{"formula": "tetragonal Y2Zn7Al", "sg": "P-4m2, #115", "xc": "r2SCAN meta-GGA", "ρλ along the worst axis [×10⁻¹⁶ Ω m²]": 14.4}
{"formula": "PdAu6", "sg": "R-3m", "xc": "r2SCAN meta-GGA", "ρλ along the worst axis [×10⁻¹⁶ Ω m²]": 11.9}
{"formula": "hexagonal Ti6BeSb2", "sg": "P-62m, #189", "xc": "r2SCAN meta-GGA", "ρλ along the worst axis [×10⁻¹⁶ Ω m²]": 66.4}
{"formula": "monoclinic BiRe2O6", "sg": "C2/c, #15", "xc": "r2SCAN meta-GGA", "ρλ along the worst axis [×10⁻¹⁶ Ω m²]": 259}
{"formula": "orthorhombic YNiGa2Al2", "sg": "Cmcm, #63", "xc": "r2SCAN meta-GGA", "ρλ along the worst axis [×10⁻¹⁶ Ω m²]": 30.9}
{"formula": "Pd2Pt5Sb", "sg": "Pbam", "xc": "r2SCAN meta-GGA", "ρλ along the worst axis [×10⁻¹⁶ Ω m²]": 14.9}
{"formula": "monoclinic Fe2Ni6Ir", "sg": "C2/m, #12", "xc": "r2SCAN meta-GGA", "ρλ along the worst axis [×10⁻¹⁶ Ω m²]": 15.1, "degree of spin polarization of the current [%]": 68}
{"formula": "tetragonal Sr2NiCu3Sn4", "sg": "P-4m2, #115", "xc": "r2SCAN meta-GGA", "ρλ along the worst axis [×10⁻¹⁶ Ω m²]": 38.7}
{"formula": "CaLaMg4", "sg": "Imm2", "xc": "r2SCAN meta-GGA", "ρλ along the worst axis [×10⁻¹⁶ Ω m²]": 22.9}
{"formula": "monoclinic TiPd6Al2", "sg": "C2/m, #12", "xc": "r2SCAN meta-GGA", "ρλ along the worst axis [×10⁻¹⁶ Ω m²]": 18.5}
{"formula": "orthorhombic Ca3Au", "sg": "Cmcm, #63", "xc": "r2SCAN meta-GGA", "ρλ along the worst axis [×10⁻¹⁶ Ω m²]": 22.7}
{"formula": "VFe6Co", "sg": "P4/mmm", "xc": "r2SCAN meta-GGA", "ρλ along the worst axis [×10⁻¹⁶ Ω m²]": 13.9, "degree of spin polarization of the current [%]": 18}
{"formula": "tetragonal CaNi2SiAs", "sg": "I4mm, #107", "xc": "r2SCAN meta-GGA", "ρλ along the worst axis [×10⁻¹⁶ Ω m²]": 12.4}
{"formula": "tetragonal SrNi4Al8", "sg": "I4/mmm, #139", "xc": "r2SCAN meta-GGA", "ρλ along the worst axis [×10⁻¹⁶ Ω m²]": 24.2}
{"formula": "tetragonal Ni4(PO4)3", "sg": "I-42d, #122", "xc": "r2SCAN+U", "ρλ along the worst axis [×10⁻¹⁶ Ω m²]": 110, "degree of spin polarization of the current [%]": 100}
{"formula": "tetragonal Ti2PdZn", "sg": "I4/mmm, #139", "xc": "r2SCAN meta-GGA", "ρλ along the worst axis [×10⁻¹⁶ Ω m²]": 9.56}
{"formula": "tetragonal Ba2RhPtGe", "sg": "P4/nmm, #129", "xc": "r2SCAN meta-GGA", "ρλ along the worst axis [×10⁻¹⁶ Ω m²]": 155}
{"formula": "Ba5Si2Te", "sg": "I4/mcm", "xc": "r2SCAN meta-GGA", "ρλ along the worst axis [×10⁻¹⁶ Ω m²]": 68.8, "degree of spin polarization of the current [%]": -1}
{"formula": "tetragonal Ta4MoCr", "sg": "P4/mmm, #123", "xc": "r2SCAN meta-GGA", "ρλ along the worst axis [×10⁻¹⁶ Ω m²]": 27.0}
{"formula": "tetragonal KCu4Se3", "sg": "P4/mmm, #123", "xc": "r2SCAN meta-GGA", "ρλ along the worst axis [×10⁻¹⁶ Ω m²]": 111}
{"formula": "monoclinic MgIn", "sg": "C2/m, #12", "xc": "r2SCAN meta-GGA", "ρλ along the worst axis [×10⁻¹⁶ Ω m²]": 11.5}
{"formula": "Ti6FeNi", "sg": "I4/mmm", "xc": "r2SCAN meta-GGA", "ρλ along the worst axis [×10⁻¹⁶ Ω m²]": 25.3}
{"formula": "monoclinic V8GaC4", "sg": "C2/m, #12", "xc": "r2SCAN meta-GGA", "ρλ along the worst axis [×10⁻¹⁶ Ω m²]": 28.5}
{"formula": "monoclinic V2Ru3Ir3", "sg": "Pm, #6", "xc": "r2SCAN meta-GGA", "ρλ along the worst axis [×10⁻¹⁶ Ω m²]": 12.5}
{"formula": "Y10Sn3As3", "sg": "P-62m", "xc": "r2SCAN meta-GGA", "ρλ along the worst axis [×10⁻¹⁶ Ω m²]": 41.7}
{"formula": "tetragonal Y2RhCu3Ge4", "sg": "P-4m2, #115", "xc": "r2SCAN meta-GGA", "ρλ along the worst axis [×10⁻¹⁶ Ω m²]": 17.5}
{"formula": "tetragonal NaAmO2", "sg": "I41/amd, #141", "xc": "r2SCAN meta-GGA", "ρλ along the worst axis [×10⁻¹⁶ Ω m²]": 88.1, "degree of spin polarization of the current [%]": 100}
{"formula": "U3Ni4Si4", "sg": "Immm", "xc": "r2SCAN meta-GGA", "ρλ along the worst axis [×10⁻¹⁶ Ω m²]": 49.0}
{"formula": "orthorhombic MgPt2", "sg": "Pnma, #62", "xc": "r2SCAN meta-GGA", "ρλ along the worst axis [×10⁻¹⁶ Ω m²]": 21.4}
{"formula": "tetragonal Nb5GaSn2", "sg": "I4/mcm, #140", "xc": "r2SCAN meta-GGA", "ρλ along the worst axis [×10⁻¹⁶ Ω m²]": 27.4}
{"formula": "monoclinic Ni5RuRh4", "sg": "C2/m, #12", "xc": "r2SCAN meta-GGA", "ρλ along the worst axis [×10⁻¹⁶ Ω m²]": 10.9, "degree of spin polarization of the current [%]": -8}
{"formula": "tetragonal Y2MgIn2", "sg": "P4/mbm, #127", "xc": "r2SCAN meta-GGA", "ρλ along the worst axis [×10⁻¹⁶ Ω m²]": 20.2}